BaZn2Si2 (I4/mmm)
functional: r2SCAN
temperature coefficient of resistivity at 300 K: 0.37 % per K
resistivity ρ at T = 77 K: 3.4 μΩ cm
resistivity of a 8 nm nanowire along the most favorable of the three axes at 300 K: 53 μΩ cm
current-weighted electron mean free path at 300 K: 13 nm
Drude lifetime τD at T = 300 K: 14 fs
electronic thermal conductivity LσT at 300 K (Wiedemann–Franz): 31 W/m-K

L12 Pt3Ag (Pm-3m)
functional: r2SCAN
pressure coefficient dω/dp of the highest optical phonon: 2.2 cm-1/GPa
mode gamma of the highest-energy phonon: 2.44
minimum mode Grüneisen parameter for frequencies at or above 50 cm-1: 2.4
modulus of volume elasticity: 222 GPa

Ruddlesden–Popper Nd₂Ti₂O₅S₂
functional: r2SCAN
volume: 16 A^3/atom

GaVO4 (C2/m)
functional: r2SCAN
average frequency weighted by the Ga partial VDOS: 231 cm^-1
average frequency weighted by the V partial VDOS: 378 cm^-1
average frequency weighted by the O partial VDOS: 455 cm^-1

La₂Ag₂O₂SeS (No. 99), holes
functional: r2SCAN with spin–orbit coupling
largest ratio of power factor to scattering time at 300 K with a thermopower of at least 100 μV/K in magnitude: 7.0 ×10¹⁰ W/(m K² s)

hetaerolite (zinc manganite)
functional: r2SCAN+U
average frequency weighted by the Zn partial VDOS: 183 cm^-1
average frequency weighted by the Mn partial VDOS: 281 cm^-1
average frequency weighted by the O partial VDOS: 450 cm^-1

spinel MgRh₂O₄
functional: r2SCAN
rms vibrational amplitude of magnesium along a single axis at T = 0 K: 0.049 angstrom
rms vibrational amplitude of rhodium along a single axis at T = 0 K: 0.029 angstrom
rms vibrational amplitude of oxygen along a single axis at T = 0 K: 0.050 angstrom

forsterite (magnesium orthosilicate)
functional: r2SCAN
centre wavenumber of the strongest Raman band: 825 cm^-1
area percentage of the strongest Raman peak: 40
Raman scattering efficiency of the most intense mode: 24 ×10⁻⁹ per cm per sr
total Raman scattering efficiency: 59 ×10⁻⁹ per cm per sr
average electronic contribution to the dielectric constant: 2.72

lithium dysprosium sulfide LiDyS₂ (No. 166), electrons in the conduction band
functional: HSE06
thermopower S with 1e+18 carriers/cm³ at 300 K: -508 μV K⁻¹
thermopower S with 1e+19 carriers/cm³ at 300 K: -312 μV K⁻¹
thermopower S with 1e+20 carriers/cm³ at 300 K: -134 μV K⁻¹
thermopower S with 1e+21 carriers/cm³ at 300 K: -35 μV K⁻¹

CrB-type HfNi
functional: r2SCAN
rms vibrational amplitude of hafnium along a single axis at T = 298 K: 0.076 angstrom
rms vibrational amplitude of nickel along a single axis at T = 298 K: 0.084 angstrom

Ag2ZnGeSe4 (I-4)
functional: HSE06 with spin–orbit coupling
intrinsic a-axis conductivity per unit relaxation time (σa/τ) at T = 900 K: 0.0024 ×10¹⁸ per Ω m s
undoped conductivity σ along lattice vector c divided by scattering time τ at 900 K: 0.0025 ×10¹⁸ per Ω m s

LaYZn2As2O2 (P4mm), at 600 K
functional: r2SCAN
κ_lat: 2.4 W/m-K
monoisotopic lattice thermal conductivity: 2.4 W/m-K
lattice thermal conductivity including grain-boundary scattering (100 nm grains): 2.0 W/m-K
thermal diffusivity α (lattice only): 1.1 mm²/s
constant-volume heat capacity: 2.22 MJ/(m³ K)
heat-capacity-weighted anharmonic linewidth-to-frequency ratio in percent: 4.9

CuAl₃P₂Se₂ (No. 115)
functional: r2SCAN with spin–orbit coupling
remark: The undoped crystal's own electrons and holes change the coefficient by 10 μV/K or more up to 10¹⁸ per cm³ at 900 K, and the second set's often at heavier doping and lower temperature too. Those values hang on the gap, and on giving electrons and holes the same relaxation time. r2SCAN usually makes a gap too narrow. HSE06 gives these bands a gap of 1.87 eV
S (undoped, 600 K): -570 μV K⁻¹
S (undoped, 900 K): -409 μV K⁻¹

BaLaAgTe₂Se (No. 63), holes
functional: HSE06 with spin–orbit coupling
peak relaxation-time-normalized power factor at 300 K: 6.3 ×10¹⁰ W/(m K² s)
peak relaxation-time-normalized power factor at 600 K: 16 ×10¹⁰ W/(m K² s)
peak relaxation-time-normalized power factor at 900 K: 26 ×10¹⁰ W/(m K² s)

zinc manganese palladium oxide Zn₂MnPd₂O₈ (No. 12), at 300 K
functional: r2SCAN
median speed of heat-carrying phonons along the lowest-κ direction: 2.5 km/s
median τ of heat-carrying phonons along the direction of lowest κ: 33 ps

cadmium tin arsenide Cd₂SnAs₄ (No. 62), at 300 K
functional: r2SCAN+rVV10
frequency at 50% cumulative lattice thermal conductivity: 24 cm^-1
frequency at 90% cumulative lattice thermal conductivity: 66 cm^-1